DFT results

Q: What does DFT-PBEsol give for kesterite Cu2ZnSnSe4 (space group I-4) (+0.75% biaxial strain in the (110) plane)?
A: The elastic strain energy is 0.824 meV per atom and the average of the two in-plane principal stresses (tension taken as positive) is 0.831 GPa.

Task: estimate the DFT (LDA) result for rock salt NY (space group Fm-3m) (+1.5% [001] uniaxial strain).
Answer: elastic strain energy 3.156 meV per atom and uniaxial stress (tension positive) 4.707 GPa

Q: What does SevenNet-l3i5 (machine-learned potential) give for α-BiFeO3 ((11-20) biaxial strain, ε = -2%)?
A: The elastic strain energy is 4.800 meV per atom and the average of the two in-plane principal stresses (tension taken as positive) is -2.961 GPa.

Q: What does DFT-PBEsol give for KLi4Rb3Te4 (space group I4mm) ((001) biaxial strain, ε = -0.5%)?
A: The elastic strain energy is 0.164 meV per atom and the average of the two in-plane principal stresses (tension taken as positive) is -0.176 GPa.

Q: What does SevenNet-l3i5 (machine-learned potential) give for Au6In5 (space group C2/m) (-3% [100] uniaxial strain) (remark: doubtful: it relaxed to a cell whose proportions differ from the given one's by over 8%)?
A: The elastic strain energy is 1.112 meV per atom and the uniaxial stress (tension positive) is -0.459 GPa.

Q: What does DFT-HSE06 give for Te4Ti3 (space group R-3) ((0001) biaxial strain, ε = -2%)?
A: The elastic strain energy is 2.567 meV per atom and the average of the two in-plane principal stresses (tension taken as positive) is -0.826 GPa.

Task: estimate the PET-OMat-S (machine-learned potential) result for ordered AlAs0.4Sb0.6 (space group R-3m) (+1% [0001] uniaxial strain).
Answer: elastic strain energy 0.027 meV per atom and uniaxial stress (tension positive) 0.054 GPa

Task: estimate the DFT-r2SCAN result for A15 Cr3Ge ((111) biaxial strain, ε = -4.5%).
Answer: elastic strain energy 79.77 meV per atom and average of the two in-plane principal stresses (tension taken as positive) -25.75 GPa

Q: What does PET-OMAD-S (machine-learned potential) give for InGaP2 (space group P3m1) (-1.5% biaxial strain in the (0001) plane)?
A: The elastic strain energy is 4.859 meV per atom and the average of the two in-plane principal stresses (tension taken as positive) is -2.345 GPa.

Q: What does DFT-PBEsol give for Co13Rh3 (space group Cmm2) ((010) biaxial strain, ε = +2%) (remark: doubtful)?
A: The elastic strain energy is 12.25 meV per atom.

Q: What does DFT-r2SCAN give for Hg6S4SeTe (space group P3m1) (-3% uniaxial strain along [11-20])?
A: The elastic strain energy is 2.991 meV per atom and the uniaxial stress (tension positive) is -1.189 GPa.

Task: estimate the DFT-r2SCAN result for Mg2ZrTiO6 (space group R3) (-1.2% biaxial strain in the (11-20) plane).
Answer: elastic strain energy 3.336 meV per atom and average of the two in-plane principal stresses (tension taken as positive) -3.876 GPa

Q: What does MACE-MPA-0+D3(BJ) (machine-learned potential) give for AgC4N3 (space group Ima2) (+0.8% biaxial strain in the (010) plane)?
A: The elastic strain energy is 0.628 meV per atom and the average of the two in-plane principal stresses (tension taken as positive) is 0.841 GPa.

Q: What does MACE-MPA-0 (machine-learned potential) give for BGa3InP5 (space group R3m) (-2.25% equibiaxial strain in (11-20), other strain components zero)?
A: The elastic strain energy is 12.41 meV per atom and the average of the two in-plane principal stresses (tension taken as positive) is -4.580 GPa.

Task: estimate the rev-vdW-DF2 result for O5PdS2 (space group C2/c) (+2.4% equibiaxial strain in (010), other strain components zero).
Answer: elastic strain energy 0.678 meV per atom and average of the two in-plane principal stresses (tension taken as positive) 0.710 GPa

Task: estimate the SevenNet-0 (machine-learned potential) result for GeMn2W (space group P4/mmm) (+2.25% equibiaxial strain in (001), other strain components zero) (remark: doubtful: it relaxed to a cell whose proportions differ from the given one's by over 8%).
Answer: elastic strain energy 6.399 meV per atom and average of the two in-plane principal stresses (tension taken as positive) 3.236 GPa